Computed values

HSE06 gives substitutional selenium in diamond cubic Si (spin magnetic moments of 0 and 1 μB in charge states +2 and +1, respectively) (remark: such barriers missed their lab check, and real ones can be far lower) a nonradiative hole capture barrier in the Marcus approximation, charge state +1 before capture of 2.28 eV.